DFT results

crystal, symmetry, case, experiment, functional, remark, result
orthorhombic ordered Ga0.4Al0.6N, "Imm2, No. 44", [001]–[100] shear strain: +4.5%, -, mBJ, -, harmonic mean of the directional hole effective masses 0.713 m₀
tetragonal C1 Ge9, "I-4, No. 82", -, -, r²SCAN, -, harmonic mean of the directional hole effective masses 0.090 m₀
hexagonal O2 Si1, "P6322, No. 182", -1% uniaxial deformation along [1-100], -, PBEsol, -, harmonic mean of the directional hole effective masses 1.668 m₀; strain energy 0.532 meV/atom; uniaxial stress (tension positive) -0.701 GPa
triclinic Ge1 O12 Se4 Ti1, "P-1, No. 2", -, -, LAK, doubtful, harmonic mean of the directional hole effective masses 2.935 m₀
BeO, P42/mnm, -, -, LDA (VWN), -, harmonic mean of the directional hole effective masses 1.190 m₀
α-Bi2Te3, -, "under uniaxial strain of +2.4% in the [0001] direction, other dimensions fixed", unstrained Bi2Te3 (R-3m): hole mass = 0.21 m_e (300 K), LDA, doubtful: the gap is so narrow that the bands may be inverted, harmonic mean of the directional hole effective masses 0.072 m₀
monoclinic Br8 C10 N2, "P21/c, No. 14", -, -, rVV10, doubtful, harmonic mean of the directional hole effective masses 3.286 m₀
monoclinic Ge1 Mg2 O6 Sn3, "Cm, No. 8", with the lattice vectors of Mg2CdSn3O6, -, PBEsol, -, harmonic mean of the directional hole effective masses 2.586 m₀
monoclinic As1 Cu1 K4 Li1 P1, "Cm, No. 8", -, -, r²SCAN, doubtful, harmonic mean of the directional hole effective masses 2.081 m₀
orthorhombic Al1 N5 Sc3 Y1, "Imm2, No. 44", -, -, r²SCAN, -, harmonic mean of the directional hole effective masses 0.390 m₀; median energy of optical transitions 5.476 eV
orthorhombic As2 B1 Ga2 P1, "Imm2, No. 44", -, -, PBEsol, doubtful: the gap is so narrow that the bands may be inverted, harmonic mean of the directional hole effective masses 0.173 m₀
rhombohedral La1 Na1 O6 Zr2, "R3, No. 146", -, -, PBEsol, -, harmonic mean of the directional hole effective masses 3.501 m₀